HSEsol predicts that Y7In8GaTe16 [R-3m] has a magnetization M of 0.00 μB/atom.
r2SCAN meta-GGA predicts that La$_2$Pt$_3$Si [R$\bar{3}$m, no. 166] has a formation enthalpy of -1.09 eV/atom.
r2SCAN meta-GGA predicts that K$_2$VS$_2$F [P$\bar{3}$m1, no. 164] (remark: the magnetic order is undecided) has a maximum magnetic moment on an individual atom of 1.80 μ_B, a magnetization of 0.19 T and a ferromagnetic stabilization energy relative to the lowest competing magnetic order of 0.0 meV per magnetic atom.
r2SCAN+rVV10 gives LaMg2Sb2 [P-3m1] an atomic volume of 28.8 Å³/atom.
r2SCAN+rVV10 gives Sn4S5 [I4/m] a G of 22 GPa and a Young's modulus (Y) of 59 GPa.
r2SCAN meta-GGA predicts that the (01$\bar{1}$5) facet of LaGd$_2$Ni$_9$ [R$\bar{3}$m, no. 166] has a vacuum work function of 3.36 eV.
r2SCAN meta-GGA predicts that CoAl$_{31}$O$_{48}$ [R3, no. 146] has a G of 165 GPa and a Young's modulus (Y) of 407 GPa.
r2SCAN meta-GGA predicts that the (10$\bar{1}$2) facet of beta-disilver carbonate (remark: perhaps lowered by a distortion) has a surface energy of 0.29 J/m².
r2SCAN0 gives Ba$_{24}$Sr$_{11}$CaO$_{36}$ [Pmm2, no. 25] a theoretical band gap of 4.48 eV.
r2SCAN meta-GGA gives the (001) surface of Ba2CoO4 [Pnma] a surface energy of 0.58 J/m².
r2SCAN meta-GGA predicts that CaAgBi [P63/mmc] has a crystal density of 7.23 g/cm^3, an energy relative to competing phases of 40 meV/atom, a cohesive energy (E$_{coh}$) of 3.02 eV/atom and a DOS(E$_F$) of 0.03 per eV per atom.
HSE06 hybrid DFT gives Mg$_2$GaSbN$_4$ [Pmn2$_1$, no. 31] a theoretical minimum vertical gap between the valence and conduction bands of 2.64 eV and a theoretical E$_g$ (with SOC) of 2.64 eV.
r2SCAN+rVV10 gives the (017) facet of Mg$_4$Al [Immm, no. 71] a surface energy of 0.78 J/m².
r2SCAN meta-GGA predicts that Er$_2$O$_2$Se (erbium oxyselenide) [P$\bar{3}$m1, no. 164] (remark: 4f moments left out) has a magnetization M of 0.00 μB/atom.
r2SCAN meta-GGA predicts that the (112) surface of MgAuZn2 [I4/mmm] has a r2SCAN-calculated energy of nondissociative adsorption of CH$_4$ of -0.07 eV.
r2SCAN meta-GGA gives Sc$_4$V$_{23}$Ge$_{24}$Sb [C2, no. 5] a bulk modulus K of 135 GPa.
r2SCAN meta-GGA predicts that the (3-2-12) surface of Zr6AlN [R-3] has a surface energy of 1.62 J/m².
r2SCAN meta-GGA predicts that the (010) surface of BiCuW2O8 [P-1] has a surface energy of 0.52 J/m².
r2SCAN meta-GGA gives Zr5O2 [C2/c] a formation enthalpy of -1.72 eV/atom.
r2SCAN+rVV10 predicts that the (11-1) surface of Rb2GeSe3 [C2/m] has a surface energy of 0.21 J/m².
r2SCAN meta-GGA predicts that Ca2ZnTeO6 [P21/c] has a magnetization M of 0.00 μB/atom.
In the lab, InVO4 (phase not stated) shows a density of 4.61 g/cm³ (crystalline phase). r2SCAN meta-GGA predicts that monoclinic indium orthovanadate [C2/m, no. 12] has a crystal density of 4.60 g/cm^3, an energy relative to competing phases of 24 meV/atom and a cohesive energy (E$_{coh}$) of 5.33 eV/atom.
r2SCAN+rVV10 gives Th$_3$Ni [Cmcm, no. 63] a theoretical band gap of 0.00 eV.
r2SCAN meta-GGA predicts that W$_3$P [I$\bar{4}$2m, no. 121] has a G of 116 GPa and a Young's modulus (Y) of 309 GPa.